Simulation summary

crystal	symmetry	case	theory	net magnetic moment μ [Bohr magnetons per atom]
BrCl5Cs2Mn	I4mm, no. 107	up-up-down spin configuration	HSE12s	0.11
FeLa2Rh4Sb3	P-4m2, no. 115	-	revTPSS	0.30
MnNi5RhTa	Pmmm, no. 47	uniaxially strained by -0.8% along [010]	MS1	0.71
V2ZrS4Te2	P-3m1	-	r2SCAN+rVV10	0.26